Relaxed structures from a DFT study of Nb at the Σ5 (210)[001] symmetric tilt grain boundary in fcc Ir

They can include metastable forms and reference structures, such as a clean host or a free molecule. Learned potentials proposed many of the starting structures, and made any amorphous part.

A slab (Ir149Nb), relaxed in r2SCAN with the first 25 atoms held:
150
Lattice="9.6125 4.2988 0 0 8.5976 0 0 0 38" pbc="T T F"
Ir 3.841 2.992 17.566
Ir 1.919 7.29 17.566
Ir 5.764 7.291 17.566
Ir 9.609 7.291 17.566
Ir 7.686 11.589 17.566
Ir 1.919 4.738 18.228
Ir 5.764 4.738 18.228
Ir 9.609 4.738 18.228
Ir 3.841 9.037 18.228
Ir 7.686 9.037 18.228
Ir 1.919 2.225 19.44
Ir 3.841 6.523 19.44
Ir 7.686 6.523 19.44
Ir 5.764 10.822 19.44
Ir 9.609 10.822 19.44
Ir 1.919 4.814 20.633
Ir 5.764 4.814 20.633
Ir 9.609 4.814 20.633
Ir 3.841 9.113 20.633
Ir 7.686 9.113 20.633
Ir 3.841 3.043 21.301
Ir 1.919 7.341 21.301
Ir 5.764 7.341 21.301
Ir 9.609 7.341 21.301
Ir 7.686 11.64 21.301
Ir -0.001 2.117 6.498
Ir 3.844 2.117 6.497
Ir 1.922 6.416 6.497
Ir 5.767 6.416 6.498
Ir 7.689 10.715 6.498
Ir 1.92 3.825 7.243
Ir 5.765 3.825 7.243
Ir 3.843 8.124 7.242
Ir 7.688 8.124 7.243
Ir 9.61 12.423 7.242
Ir 1.921 1.228 7.984
Ir 3.843 5.526 7.984
Ir 7.688 5.526 7.984
Ir 5.765 9.825 7.984
Ir 9.611 9.825 7.984
Ir 3.842 3.011 8.925
Ir 1.92 7.31 8.925
Ir 5.765 7.309 8.925
Ir 9.61 7.309 8.925
Ir 7.688 11.608 8.925
Ir 1.92 4.73 9.799
Ir 5.765 4.73 9.799
Ir 9.61 4.73 9.799
Ir 3.842 9.029 9.799
Ir 7.687 9.029 9.799
Ir 1.92 2.126 10.61
Ir 3.842 6.425 10.61
Ir 7.687 6.425 10.61
Ir 5.765 10.723 10.61
Ir 9.61 10.723 10.61
Ir 3.842 3.848 11.49
Ir 7.687 3.848 11.49
Ir 1.919 8.147 11.489
Ir 5.764 8.147 11.49
Ir 9.609 8.147 11.49
Ir 1.919 5.562 12.367
Ir 5.763 5.562 12.367
Ir 9.608 5.562 12.367
Ir 3.841 9.861 12.367
Ir 7.686 9.861 12.367
Ir 1.919 2.975 13.17
Ir 5.765 2.975 13.169
Ir 3.842 7.274 13.17
Ir 7.687 7.274 13.169
Ir 9.609 11.573 13.17
Ir 3.842 4.701 14.084
Ir 7.686 4.7 14.085
Ir 1.919 8.999 14.084
Ir 5.764 8.999 14.085
Ir 9.609 8.999 14.084
Ir 3.842 2.119 14.94
Ir 1.919 6.418 14.94
Ir 5.764 6.418 14.94
Ir 9.609 6.418 14.94
Ir 7.687 10.717 14.94
Ir 1.919 3.819 15.75
Ir 5.764 3.819 15.751
Ir 3.841 8.118 15.751
Ir 7.687 8.118 15.751
Ir 9.609 12.417 15.751
Ir 1.918 1.273 16.656
Ir 3.841 5.572 16.656
Ir 7.686 5.572 16.656
Ir 5.763 9.871 16.656
Ir 9.608 9.871 16.656
Ir 1.919 1.322 22.214
Ir 3.841 5.625 22.214
Ir 7.685 5.624 22.213
Ir 5.764 9.923 22.213
Ir 9.608 9.924 22.214
Ir 1.92 3.883 23.097
Ir 5.764 3.886 23.098
Ir 3.842 8.187 23.098
Ir 7.687 8.185 23.098
Ir 9.61 12.486 23.098
Ir 3.843 2.184 23.921
Ir 1.918 6.483 23.915
Ir 5.765 6.482 23.911
Ir 9.606 6.483 23.921
Ir 7.685 10.781 23.911
Ir 3.842 4.756 24.793
Ir 7.692 4.755 24.79
Ir 1.919 9.056 24.802
Ir 5.76 9.054 24.79
Ir 9.609 9.056 24.793
Ir 1.919 3.044 25.66
Ir 5.761 3.037 25.676
Ir -0.001 7.342 25.674
Ir 3.838 7.342 25.674
Ir 7.689 7.335 25.676
Ir 0.003 1.331 26.514
Ir 1.92 5.628 26.501
Ir 5.765 5.631 26.49
Ir 3.836 9.929 26.514
Ir 7.686 9.931 26.491
Ir 3.842 3.907 27.378
Ir 7.673 3.899 27.351
Ir 1.919 8.209 27.394
Ir 5.777 8.198 27.351
Ir 9.608 8.205 27.378
Ir 3.846 6.508 28.217
Ir 7.697 6.5 28.219
Ir 5.756 10.799 28.219
Ir 9.607 10.807 28.218
Ir 1.92 2.2 28.274
Ir 0.015 0.492 29.1
Ir 1.919 4.768 29.067
Ir 5.791 4.808 29.058
Ir 3.823 9.089 29.101
Ir 7.66 9.107 29.057
Ir 3.846 3.025 30.01
Ir 1.921 7.282 29.989
Ir 5.778 7.321 29.977
Ir 9.607 7.323 30.011
Ir 7.676 11.621 29.976
Ir 3.871 5.605 30.747
Ir 9.582 9.904 30.748
Ir 7.708 5.606 30.777
Ir 5.744 9.904 30.777
Nb 1.922 1.352 30.915
Ir 5.777 3.893 31.498
Ir 1.921 3.973 31.539
Ir 3.844 8.189 31.531
Ir 7.677 8.194 31.498
Ir 9.61 12.487 31.53
